When H2O2* dissociation to 2 OH* on the Rh(111) surface covered with 3.0 CH2CHCH2 per nm² (1.01 nm² cell) is calculated with optB88-vdW//rev-vdW-DF2 (remark: the same calculation in rev-vdW-DF2 missed its lab check on clean surfaces' barriers; the clean surface's value is doubtful), the energy of the transition state less that on the clean surface, both relative to the gas is 0.01 eV.

We ran r2SCAN on Ag at the Zr position (Ag_Zr) in ordered Hf0.5Zr0.5O2 (P21, #4) (an ordered alloy) and found that its distance from the Ag atom to its nearest neighbour, O (charge 0) is 2.03 Å and its displacement of the Ag atom from the lattice site (charge 0) is 0.26 Å.

We ran r2SCAN on r2SCAN+rVV10 geometries on a C atom (in C3H9Si; bonded to 3 H and Si; one of 3 alike) of reacted SiMe3Cl (split into C3H9Si (on O) and Cl (on Zr)) on pristine monoclinic ZrO2(001) (coverage 0.93 per nm²) (remark: the surface is metastable, as it has a lower form; other products may be lower) and found that its Bader charge of C (ground state) is -0.70 e, its Bader charge of C (with the core hole, counting its charge) is -1.43 e, its adsorbate's gain of Bader electrons with the core hole (which overstates the charge transfer) is 0.11 and its range of the initial-state C 1s shifts over the like atoms (highest less lowest) is 0.23 eV.

When an ordered monolayer of the phosphonic acid C11H23O3P (R-PO(OH)2 → RPO3H* + ½ H2, R = undec-10-enyl) on clean Ir(111) (5.24 molecules per nm², 1 per cell) is calculated with BEEF-vdW on rev-vdW-DF2 geometries (remark: this kind of calculation missed its lab check; such changes were mostly too negative), the change in work function on coating is -2.15 eV.

When a recoiling Hf atom in HfO2 (monoclinic baddeleyite structure, axes a < b < c, β = 99°, bonded to 7 O, 192-atom cell at 0 K, kicked about 3° off the line of one of its bonds, away from that neighbour, 16° from pointing at a bonded neighbour, 68° from the c axis, on a line that passes 0.6 Å from the O atom 2.1 Å ahead, one trajectory after a recoil of 61.6 eV) is calculated with r2SCAN molecular dynamics, the number of vacant Hf sites left is 1, the number of vacant O sites left is 0.00, the number of atoms left out of place (interstitial, shifted or on another element's site) is 1, the number of atoms that took a like atom's site is 2 and the final distance of the struck atom from its site is 4.6 Å.

When Cu interstitial migration in hexagonal GeO2 (path: the lowest for long-range travel along one line, charge +2) is calculated with HSE06 (remark: a rival form or path lies close; not checked against measurements), the migration volume (positive if pressure raises the barrier) is 2.8 Å³.

When a Fe interstitial defect (Fe_i) in β-Si3N4 (charge +1, 3 unpaired electrons) is calculated with r2SCAN + T-matrix (remark: not checked against measurements; the defect's scattering is probably a little low; a charged defect's resonance can depend on the cell's size; leaves out scattering by the defect's spin or reorientation; this method makes the pure crystal's conductivity far too high), the lowest resonant phonon-scattering frequency (sharp or broad, from the scattering phase shifts) is 3.8 THz.

We ran DD-r2SCAN on B on Si's site next to Ga on Si's site in α-quartz SiO2 (P3221) (in its lowest form at each charge) (remark: the supercell may bias an open shell's anisotropy; not checked against measurements) and found that its lowest principal value of the elastic dipole (positive if it expands the crystal) (charge -1, Fermi level at the valence band top) is -4.2 eV, its middle principal value of the elastic dipole (positive if it expands the crystal) (charge -1, Fermi level at the valence band top) is -0.9 eV and its highest principal value of the elastic dipole (positive if it expands the crystal) (charge -1, Fermi level at the valence band top) is 3.3 eV.

When the reaction CH3CH2I* → C2H5* + I* on Ru(0001) precovered with 4.9 C2H5 per nm² (1.02 nm² cell) is calculated with RPBE//rev-vdW-DF2 (remark: the layer has a lower arrangement that the search missed; the program warned about an electronic state; the search may have missed a lower arrangement of the layer; any barrier to entering the layer is left out), the energy of the transition state relative to the gas-phase reactant is 1.13 eV.

We ran LAK on r2SCAN geometries on a Ga atom (bonded to 5 O; to 4 O without the defect; 2.44 Å from the defect) at interstitial H (charge -1; as a hydroxyl; nearest metals Ga at 2.4 Å, Ga at 2.6 Å, Zn at 2.7 Å, Ga at 3.0 Å and Ga at 3.2 Å) in amorphous Ga-Zn oxide (Ga:Zn = 5:1) (remark: such values missed their lab check; a learned potential made the glass; metals trap two of the electrons; includes a lasting rearrangement of the glass) and found that its quadrupole coupling C_Q of ⁷¹Ga is 10.1 MHz.

When 2H-MoSe2 (P63/mmc) with a substitutional Ru_Mo density of 6.7×10²⁰ cm⁻³ (4.17% of the Mo sublattice) (bulk layered crystal, periodic array of neutral dopants, at the undoped r2SCAN+rVV10 lattice, site symmetry mm2, no spin-orbit coupling) is calculated with r2SCAN on r2SCAN+rVV10 geometries (remark: not checked against measurements; another form is close in energy, and other methods may prefer it), the calculated mean energy of the lowest impurity band in the gap (above the valence band edge) is 0.44 eV, the calculated bottom of the lowest impurity band in the gap (above the valence band edge) is 0.34 eV, the calculated top of the lowest impurity band in the gap (above the valence band edge) is 0.49 eV, the filling of the lowest impurity band in the gap is 100 %, the share on Ru of the lowest impurity band in the gap is 19 % and the share on Ru's neighbors of the lowest impurity band in the gap is 11 %.

We ran TASK on an O vacancy beside 2 La dopants that replace 2 Hf near the m-HfO2(001)/amorphous SiO2 interface (0.7 Å into the monoclinic HfO2 from interface 1) (remark: one site in one model; one charge is only metastable; involves a charge at which the stack's own anions bond to each other; the same calculation in HSE06 missed its lab check) and found that its transition level above valence band of monoclinic HfO2 (+2/+1) is -0.24 eV and its transition level above valence band of monoclinic HfO2 (+2/0) is -0.51 eV.

When Al at the C position (Al_C) in 4H-SiC (4H polytype, charge -1, on the C site with 4 Si at 1.89 Å, atom: Al with 4 Si at 2.17 to 2.18 Å, part of the defect) is calculated with r2SCAN (remark: metastable, as the same atoms form a lower defect), the Bader charge of Al (ground state) is 1.90 e.

When an O vacancy in the near-interface region of amorphous SiO2 on a single MoS2 layer (6.5 Å into the amorphous SiO2 from interface 2, at a site bonded to 2 Si, Fermi level at the VBM of monolayer MoS2, against O2 molecules) is calculated with HSE06+D3(BJ) (remark: one site in one model; includes a wider rearrangement of the stack; not checked against measurements), the formation energy (charge +2) is 6.74 eV.

When a Si atom (bonded to 3 C at 1.90 to 1.95 Å and 1 Si at 2.51 Å; 1.9 Å from the defect's centre; 3.2 Å into the 4H-SiC from the interface at the Si face (0001) of 4H-SiC) at a C vacancy (charge -2; 1.3 Å into the 4H-SiC from the interface at the Si face (0001) of 4H-SiC) in a stack of SiO2/4H-SiC stack with (0001) and (000-1) interfaces is calculated with HSE06 (remark: one small model of the interface), the intrinsic-atomic-orbital (IAO) charge of Si (ground state) is 0.60 e.

We ran r2SCAN+rVV10 on a tetragonal-phase (P4mm) PbTiO3 (001) capacitor with a SrO-ended SrRuO3(001) lower electrode and a Pd(001) upper electrode, shorted (17 cation planes thick, ending in TiO2, cubic perovskite SrRuO3 and fcc Pd strained to fit the film, abrupt single-domain model, polarized toward the top interface, planes counted from the interface that the polarization points away from) (remark: not checked against measurements) and found that its mean cation Bader charge in cation plane 1 is 2.31 e, its mean cation Bader charge in cation plane 2 is 1.44 e, its mean cation Bader charge in cation plane 3 is 2.32 e, its mean cation Bader charge in cation plane 4 is 1.44 e, its mean cation Bader charge in cation plane 5 is 2.32 e and its mean cation Bader charge in cation plane 6 is 1.44 e.

We ran r2SCAN + Landauer transport on copper occupying ruthenium sites at a Σ7 (321)/[-111] symmetrical tilt boundary in RuAl with the CsCl structure (3.0 solute atoms per nm²) (remark: this method missed its lab check on pure metals' clean boundaries; may not be converged) and found that its specific resistance added to the clean boundary's is -0.11 fΩ m², its specific resistance is 1.01 fΩ m², its mean electron reflection probability is 58.0 % and its Landauer conductance per area is 0.5749 ×10¹⁵ S/m².

We ran r2SCAN on r2SCAN+rVV10 geometries on an O atom (in CO; bonded to C) of reacted CO2 (split into O (on Al) and CO (on Al)) on clean Al(111) (coverage 0.91 per nm²) (remark: other products may be lower) and found that its Bader charge of O (ground state) is -1.13 e, its Bader charge of O (with the core hole, counting its charge) is -0.75 e and its adsorbate's gain of Bader electrons with the core hole (which overstates the charge transfer) is 1.11.

We ran r2SCAN+rVV10 on one NH3 molecule in SiOₓ glass (x = 1.75, simulated as Si40O70) (at one cell's bottleneck, in a ring of 8 Si and 8 O atoms, centred 2.12 Å from the nearest atom of the undisturbed glass, closest contact H to O 2.26 Å) (remark: the glass is a bond-switching model) and found that its length of the hop over the barrier is 2.6 Å, its largest net move of an atom of the glass in the hop over the barrier is 0.7 Å, its barrier of that single hop from its shallower side (at coarser settings) is 0.10 eV and its barrier of that single hop from its deeper side (at coarser settings) is 1.12 eV.

We ran ωB97M-V/SMD//B3LYP-D4 with no outer waters and a literature proton hydration energy on aqueous [Ru(C6H5O7)(H2O)3] + e⁻ = [Ru(C6H5O7)(H2O)3]⁻ (ligand, in any protonation state: citrate) (remark: this method missed its lab check; the method's mean absolute error on like measurements is 0.49 V) and found that its standard reduction potential vs SHE is -0.01 V.

When the reaction in which aqueous peracetic acid oxidizes the silicon–hydrogen bond of the Si(GeH3)3-H cluster model for SiGe (3 further explicit waters, etchant at 1 mol/L, an alternative to the lowest path found, multistep oxidation) is calculated with ωB97M-V/C-PCM//B3LYP-D4 (remark: this method missed its lab check), the Gibbs energy barrier at 25 °C (largest rise from the reactants or any minimum reached first) is 148.9 kJ/mol.

We ran r2SCAN + T-matrix and Boltzmann transport on a Na interstitial defect (Na_i) in MgO (Fm-3m, #225) (charge +1, no free-carrier scattering) (remark: this method missed its lab check on dopants that give free carriers; the defect's scattering is probably a little low; may not be converged in the phonon mesh) and found that its threshold defect concentration (lowering the lattice thermal conductivity at 300 K by 10%) is 1.3e+19 cm⁻³ and its threshold defect concentration (lowering the lattice thermal conductivity at 300 K by 50%) is 2.2e+20 cm⁻³.

We ran r2SCAN+rVV10 with HSE06 band edges on Bi at the Cd position (Bi_Cd) in ordered Mg0.75Cd0.25Te (P-43m, #215) (an ordered alloy) (remark: such peaks were too low in GaN) and found that its emission peak if radiative (hole capture at charge 0) is 1.07 eV.

When the Li-Ge pair (Li_Ga–Ge_Ga) in wurtzite GaN (P63mc, #186) (net spin 1 μB at charge 0 and 0 μB at charge -1) is calculated with DD-r2SCAN (remark: such values missed their lab check), the relaxation energy (charge 0, from the geometry of charge -1) is 0.67 eV, the Huang Rhys factor (charge 0, from the geometry of charge -1) is 16, the effective phonon energy (charge 0, along the 0/-1 configuration coordinate) is 37 meV, the relaxation energy (charge -1, from the geometry of charge 0) is 0.84 eV, the Huang Rhys factor (charge -1, from the geometry of charge 0) is 17 and the effective phonon energy (charge -1, along the 0/-1 configuration coordinate) is 44 meV.

When the Li-vacancy pair (Li_i–V_Si) in diamond cubic Si (charge +1, spin 1, about C3v symmetry, nucleus: Si with 4 Si at 2.36 Å, 5.82 Å from the atom with the most spin, mean of 3 alike) is calculated with r2SCAN on HSE06 geometries, the net spin on the atom (in its Voronoi cell) is 0.013 electrons.

When the Ti-O pair (Ti_Al–O_N) in wurtzite AlN (charge +1, spin 1/2, about Cs symmetry, nucleus: Al with 3 N at 1.85 to 1.88 Å and 1 O at 1.93 Å, 3.08 Å from the atom with the most spin) is calculated with HSE06, the quadrupole coupling eQVzz/h of ²⁷Al is 15.1 MHz, the field-gradient asymmetry η is 0.24, the net spin on the atom (in its Voronoi cell) is 0.003 electrons and the net d spin on the atom (in its PAW sphere) is 0.001 electrons.

When Cr at the La position (Cr_La) in hexagonal La2O3 (P-3m1, #164) (net spin 0 μB at charge +3 and 1 μB at charge +2) is calculated with HSE06 (remark: such values missed their lab check), the relaxation energy (charge +3, from the geometry of charge +2) is 1.15 eV, the Huang Rhys factor (charge +3, from the geometry of charge +2) is 36, the effective phonon energy (charge +3, along the +3/+2 configuration coordinate) is 27 meV, the relaxation energy (charge +2, from the geometry of charge +3) is 1.18 eV, the Huang Rhys factor (charge +2, from the geometry of charge +3) is 36 and the effective phonon energy (charge +2, along the +3/+2 configuration coordinate) is 28 meV.

We ran r2SCAN+rVV10 on polar orthorhombic Hf0.5Zr0.5O2 with Sn substituting for 6.25% of the cations (clamped to the polar phase's (001) plane at +2% biaxial strain, in its own lowest orientation, one quasi-random Hf15Zr15Sn2O64 cell) and found that its mean Bader charge of Sn is 2.58 e, its mean Bader charge of Hf is 2.73 e, its mean Bader charge of Zr is 2.69 e and its mean Bader charge of O is -1.35 e.

We ran r2SCAN on a free-standing 0.23 nm thick (100) film of ZrN (Fm-3m, #225) (1 atomic layer, 300 K, current along [011]) (remark: not checked against measurements; magnetic here, unlike the bulk, perhaps spuriously; functionals differ widely on its moments; another spin state competes) and found that its ballistic conductance per width (Fermi level shifted by -0.2 eV) is 2.09 G₀/nm, its ballistic conductance per width (Fermi level shifted by -0.1 eV) is 2.02 G₀/nm, its ballistic conductance per width (Fermi level shifted by +0.1 eV) is 2.34 G₀/nm and its ballistic conductance per width (Fermi level shifted by +0.2 eV) is 2.42 G₀/nm.

We ran HSE06 on r2SCAN geometries on an O atom (bonded to 2 In and 1 Ga; 3.82 Å from the defect) at an O vacancy with one H 3.6 Å away (charge -1; as H on metal; the missing O was bonded to 2 In and 1 Zn; the metals nearest to the vacant site are In at 1.6 Å, In at 2.1 Å, In at 2.2 Å, Zn at 2.6 Å and Zn at 3.1 Å) in non-crystalline In–Ga–Zn oxide with [In]:[Ga]:[Zn] = 3:1:1 (remark: such values missed their lab check; a learned potential made the glass; it may ionize in a larger cell; metals trap two of the electrons, and in HSE06 such forms are almost never as stable as charge +1) and found that its quadrupole coupling C_Q of ¹⁷O is 5.72 MHz.

We ran HSE06 on r2SCAN geometries on a Zn atom (bonded to 4 O; 2.49 Å from the defect) at interstitial H (charge -1; as a hydroxyl; nearest metals Zn at 2.5 Å, Zn at 2.6 Å, In at 2.7 Å, In at 2.8 Å and In at 3.1 Å) in non-crystalline In–Ga–Zn oxide with [In]:[Ga]:[Zn] = 1:3:6 (remark: such values missed their lab check; a learned potential made the glass; metals trap two of the electrons, and in HSE06 such forms are almost never as stable as charge +1) and found that its quadrupole coupling C_Q of ⁶⁷Zn is 28.6 MHz.

We ran optB88-vdW//rev-vdW-DF2 on the reaction Al(CH2CHCH2)(N(CH3)2)2* → Al(N(CH3)2)2* + CH2CHCH2* on Al-terminated Ni2Al3(10-11) (remark: the same calculation in rev-vdW-DF2 missed its lab check; the barrier may be too low, as DFT didn't follow the whole path; the barrier may be far too high, as the path may not begin at the reactant's lowest pose) and found that its activation barrier from the adsorbed reactant is 0.62 eV and its energy of the transition state relative to the gas-phase reactant is -2.85 eV.